First-principles data

Ta3Nb3W2C4 (P3m1), Zr substituting for Ta (site 2 of 3), 1 in 12 by r2SCAN+SOC => substitution energy E_sub 0.0 eV
tetragonal HfZr₂Ru₃ (No. 123), Y replacing Hf (YHf), 1 in 4 by r2SCAN => substitution energy E_sub 1.1 eV
tetragonal ZrPt₅Sb (No. 123), Ta replacing Zr (TaZr), 1 in 4 by r2SCAN+SOC (remark: doubtful: it includes the strain energy of another functional's geometry) => substitution energy E_sub 1.6 eV
1T-HfTe₂, Ru replacing Hf (RuHf), 1 in 9 by HSE06 (remark: doubtful: it includes the strain energy of another functional's geometry) => substitution energy E_sub 3.0 eV